Calculated properties

monoclinic Y5Ni2 intermetallic (C2/c) | r2SCAN | heat of formation -0.22 eV per atom
In5BiSe (P-3m1) | r2SCAN+rVV10 | heat of formation -0.10 eV per atom
tetragonal ferrous selenide (FeSe) (P4/nmm) | r2SCAN | heat of formation -0.41 eV per atom [expt.: formation enthalpy -75.3 kJ/mol (298 K)]
orthorhombic magnesium hafnium nitride (Mg4HfN4) (Pnnm) | r2SCAN+rVV10 | heat of formation -1.23 eV per atom
orthorhombic Mg2SbN3 (Cmme), spin polarization neglected | r2SCAN | heat of formation -0.42 eV per atom
hexagonal barium calcium silicide (BaCaSi) (P-62m) | SCAN | heat of formation -0.44 eV per atom
orthorhombic Cs3AuPb2Sn2 intermetallic (Pmmn) | r2SCAN+rVV10 | heat of formation -0.39 eV per atom
tetragonal Co3Rh5 intermetallic (P-4m2) | r2SCAN | heat of formation 0.21 eV per atom
transjordanite (dinickel phosphide) | r2SCAN | heat of formation -0.49 eV per atom [expt.: formation enthalpy -44 kcal/mol, or -0.636 eV/atom (298 K)]
Cu5NbO4 (P4/n) | r2SCAN | heat of formation -0.94 eV per atom
Ti2V3P5 (Cmcm) | r2SCAN+rVV10 | heat of formation -1.07 eV per atom
tetragonal lanthanum cobalt antimonide (La2CoSb3) (P4/nmm) | r2SCAN+rVV10 | heat of formation -0.97 eV per atom
Ni2SbP (P21/c) | r2SCAN+rVV10 | heat of formation -0.35 eV per atom
YCo3Ag3 (P21/m) | r2SCAN | heat of formation -0.08 eV per atom
monoclinic germanium oxide (GeO2) (C2/m) | HSE06 | heat of formation -1.67 eV per atom [expt.: GeO2 (phase not stated): formation enthalpy -535 kJ/mol, or -1.85 eV/atom]
rhombohedral Cr3CaRb3CsBr6Cl6 (R-3) | r2SCAN+rVV10 | heat of formation -1.83 eV per atom
trigonal Na3Os5Pb2 intermetallic (P-3m1) | r2SCAN | heat of formation -0.04 eV per atom
CsRbAu2 (Amm2) | r2SCAN | heat of formation -0.35 eV per atom
cubic palladium ditelluride (PdTe2) (Pa-3) | r2SCAN | heat of formation -0.29 eV per atom [expt.: PdTe2 (P-3m1): formation enthalpy -75.75 kJ/mol (298.15 K, solution calorimetry)]
monoclinic strontium lanthanum tungsten oxide (SrLa2WO7) (P21/c) | HSE06 | heat of formation -3.08 eV per atom
B8O3S6 (C2), no spin | r2SCAN+rVV10 | heat of formation -1.08 eV per atom
rhombohedral lanthanum titanium technetium oxide (La4Ti2TcO12) (R-3) | r2SCAN+U | heat of formation -3.42 eV per atom
triclinic tin molybdenum oxide (Sn2MoO4) (P1) | r2SCAN+rVV10 | heat of formation -1.70 eV per atom
orthorhombic nickel vanadium telluride (NiVTe2) (Pmna) | r2SCAN+rVV10 | heat of formation -0.41 eV per atom
tetragonal manganese iridium palladium silicide (Mn4Ir2Pd4Si) (I4mm) | r2SCAN | heat of formation -0.41 eV per atom
monoclinic Ga2GeSb (Cm) | r2SCAN+rVV10 | heat of formation -0.07 eV per atom
monoclinic gallium iridium oxide (Ga2IrO5) (P2/m) | r2SCAN+rVV10 | heat of formation -1.64 eV per atom
tetragonal Fe6Zn intermetallic (I4/mmm) | r2SCAN | heat of formation 0.01 eV per atom
triclinic iron zirconium oxide (FeZrO4) (P1) | r2SCAN+U | heat of formation -2.56 eV per atom
rhombohedral gallium molybdenum oxide (GaMo3O6) (R-3m) | r2SCAN | heat of formation -1.69 eV per atom
orthorhombic lanthanum ytterbium telluride (La2Yb2Te5) (Cmcm) | r2SCAN | heat of formation -1.82 eV per atom
orthorhombic Fe2OF4 (Amm2) | r2SCAN+U | heat of formation -2.35 eV per atom